Calculated properties

Compound & System & Functional & Remark & Result \\
\hline
hydrogen-terminated silicon (100)-(2×1) with one hydrogen atom at each end of every dimer & band of the bend of SiH bonded to three Si (2 modes per cell) at the reacting site before the step Si-H* + AlMe3 → Si-AlMe2* + CH4, cell area 1.2 nm² & PBEsol & not checked against measurements & infrared intensity per cell for polarization perpendicular to the surface 0.2 km/mol \\
amorphous SiO2 surface model (OH coverage = 4.1 nm⁻²) & band of the O-H stretch of hydrogen-bonded OH bonded to Si (the lower in wavenumber of 2 such; one mode per cell) at the reacting site before the step O-H* + SiMe3(NMe2) → O-SiMe2(NMe2)* + CH4, cell area 1.5 nm² & PBEsol & not checked against measurements; one small patch, and a learned potential made the glass; rough, from few k-points & infrared band strength per cell, summed over the two in-plane axes 2600 km/mol \\